First-principles data

crystal & space group & method & remark & result \\
\hline
beryllium diphosphide & #92 & DFT-r2SCAN & signs depend on the cell's orientation & e$_{14}$ 0.00 C/m2 \\
BaSn$_{3}$O$_{4}$ & #190 & DFT-r2SCAN & signs depend on the cell's orientation & e$_{11}$ -0.16 C/m2 \\
K3Nb(O2)4 & I-42m & DFT-r2SCAN & signs depend on the cell's orientation & e$_{14}$ -0.14 C/m2; e$_{36}$ -0.71 C/m2 \\
Mn$_{3}$TiO$_{8}$ & #186 & r²SCAN+U and HSE06 & signs depend on the cell's orientation & e$_{15}$ 0.35 C/m2; e$_{31}$ 0.55 C/m2; e$_{33}$ 0.72 C/m2 \\
Cu$_{2}$CdGeSe$_{2}$S$_{2}$ & #5 & DFT-r2SCAN & signs depend on the cell's orientation & e$_{14}$ -0.02 C/m2; e$_{16}$ 0.11 C/m2; e$_{21}$ 0.15 C/m2; e$_{22}$ 0.03 C/m2; e$_{23}$ -0.14 C/m2; e$_{25}$ -0.07 C/m2 \\
CdSbP & C2 & r²SCAN+rVV10 and r²SCAN & signs depend on the cell's orientation & e$_{34}$ 0.01 C/m2; e$_{36}$ -0.13 C/m2 \\
CuGa$_{3}$As$_{2}$Te$_{2}$ & #115 & r²SCAN+rVV10 and r²SCAN & signs depend on the cell's orientation & e$_{15}$ -0.17 C/m2; e$_{31}$ -0.15 C/m2 \\
Ca$_{4}$SbPO & #107 & DFT-r2SCAN & signs depend on the cell's orientation & e$_{15}$ -0.05 C/m2; e$_{31}$ -0.04 C/m2; e$_{33}$ 0.71 C/m2 \\